DFT results

| compound | space group | case | functional | calculated smallest direct gap [eV] | experiment |
|---|---|---|---|---|---|
| BaMgF2I2 | Cm, #8 | - | PBE0@PBE | 4.389 | - |
| wurtzite AlN | P6_3mc, #186 | - | GW (G0W0@PBE) | 6.113 | band gap 6.2 eV (wurtzite, 300 K, direct) |
| scandium indium nitride (ScInN2) | P4/mmm, #123 | at p = 4.5 GPa | HSEsol | 1.927 | - |
| calcium thallium gallium nitride (CaTlGaN2) | Cm, #8 | - | PW91 | 0.685 | - |